HSE06 ΔSCF on r2SCAN+rVV10 geometries run on amorphous SiO2 with 4.1 OH groups/nm², Hf atom (in a molecule with no bond to the surface; bonded to O and 11 C) of intact adsorbed Hf(MeCp)2Me(OMe), θ = 0.69 nm⁻² (remark: its lab check passed, but had no case like this; one small patch, and a learned potential made the glass; the surface is metastable, as it has a lower form; its calibration, in a metal, may not carry over; less sure for a transition metal in a compound) finished: Hf 4f7/2 BE (vs. E_vac of the adsorbate-free surface, one-point calibration to experiment) = 21.16 eV
PBEsol ΔSCF on r2SCAN+rVV10 geometries run on pristine (-111) facet of m-HfO2, surface Hf atom (bonded to 6 O, and to O of the adsorbate; 1.2 Å below the adsorbate-free surface's top heavy atom) beside reacted H2O (split into OH (on Hf) and H (on O)), θ = 0.76 nm⁻² (remark: its lab check passed, but had no case like this; its calibration, in a metal, may not carry over; other products may be lower; less sure for a transition metal in a compound) finished: Hf 4f7/2 BE (vs. E_vac of the adsorbate-free surface, one-point calibration to experiment) = 21.08 eV
PBEsol ΔSCF on r2SCAN+rVV10 geometries run on clean (100) surface of silicon with p(2×2) ordering of buckled dimers, Hf atom (in Cl2Hf; bonded to 2 Cl, and to 3 Si of the surface) of reacted HfCl4 (split into Cl2Hf (on Si) and 2 × Cl (on Si)), θ = 0.85 nm⁻² (remark: its lab check passed, but had no case like this; its calibration, in a metal, may not carry over; other products may be lower; less sure, as electrons probably drifted into a level that the hole pulls down; less sure for a transition metal in a compound) finished: Hf 4f7/2 BE (vs. E_vac of the adsorbate-free surface, one-point calibration to experiment) = 20.71 eV
HSE06 ΔSCF on r2SCAN+rVV10 geometries run on NH2/NH-terminated β-Si3N4(0001) with 6.0 NH2 nm⁻² and 6.0 NH nm⁻², Hf atom (bonded to 4 Cl, and to N of the surface) of intact adsorbed HfCl4, θ = 0.67 nm⁻² (remark: its lab check passed, but had no case like this; its calibration, in a metal, may not carry over; less sure, as electrons probably drifted into a level that the hole pulls down; less sure for a transition metal in a compound) finished: Hf 4f7/2 BE (vs. E_vac of the adsorbate-free surface, one-point calibration to experiment) = 21.69 eV
r2SCAN ΔSCF on r2SCAN+rVV10 geometries run on hydroxylated α-Al2O3(0001), with 15.3 bridging OH per nm², Hf atom (in C3H9HfO3; bonded to 3 O, and to 3 O of the surface) of the adsorbed product of the step O-H* + Hf(OMe)4 → O-Hf(OMe)3* + MeOH, coverage 0.73 per nm² (remark: its lab check passed, but had no case like this; its calibration, in a metal, may not carry over; the product may have lower forms; less sure for a transition metal in a compound) finished: Hf 4f7/2 BE (vs. E_vac of the adsorbate-free surface, one-point calibration to experiment) = 19.92 eV
PBEsol ΔSCF on r2SCAN+rVV10 geometries run on clean Si-Co-Si trilayer-terminated CoSi2(111), Hf atom (bonded to 4 Cl, and to Co and 2 Si of the surface) of intact adsorbed HfCl4, θ = 0.91 nm⁻² (remark: its lab check passed, but had no case like this; its calibration, in a metal, may not carry over; at best metastable, as a reacted form is lower; less sure for a transition metal in a compound) finished: Hf 4f7/2 core-level binding energy relative to EF (calibrated against one experimental peak) = 15.80 eV